Simulation summary

| Crystal | Symmetry | Case | Theory | Solution energy of Cu relative to its pure element [eV] | Enthalpy of dissolution per Cu atom at saturation [eV] | Lattice volume change per dissolved copper atom [Å3] | Excess of the dissolution enthalpy at saturation over its element-referenced value [eV] |
|---|---|---|---|---|---|---|---|
| B$_{2}$CrNb$_{3}$SiW | Fmm2, orthorhombic | copper dissolved at low concentration | r2SCAN meta-GGA | 1.20 | 1.31 | 0.1 | 0.11 |
| Co$_{3}$CrFeV | P3m1, trigonal | copper dissolved at low concentration | r2SCAN meta-GGA | 0.35 | 0.35 | -2.1 | 0.00 |
| Os$_{3}$Ru | P$\bar{6}$m2, hexagonal | copper dissolved at low concentration | r2SCAN meta-GGA | 1.14 | 1.14 | -0.9 | 0.00 |
| Co$_{4}$Fe$_{5}$Si | Cmmm, orthorhombic | copper dissolved at low concentration | r2SCAN meta-GGA | 0.69 | 0.69 | -0.4 | 0.00 |